DFT results

crystal & symmetry & case & functional & remark & result \\
\hline
CdZn$_5$STe$_5$ & P3m1, no. 156 & - & Stillinger-Weber (force field) & without LO-TO splitting & highest zone-center phonon 391 cm⁻¹ \\
YNiGa$_3$ & Cmmm, no. 65 & - & LAK & - & volume 18.8 Å³ per atom \\
RhCoPt$_2$ & C2/m, no. 12 & +1% axial strain in the [001] direction & GGA-PBEsol & - & density of states within about 0.2 eV of the Fermi level 1.421 states/eV per atom; mean Fermi velocity 2.971 10⁵ m/s; spin polarisation near the Fermi level -14.68 %; largest spin moment on one atom 1.986 μB; energy relative to the unstrained cell 1.407 meV/atom; uniaxial stress, positive in tension 3.144 GPa \\
Tb$_2$Gd$_2$Ni$_3$ & P$\bar{3}$, no. 147 & - & PBE+U & - & volume 22.0 Å³ per atom \\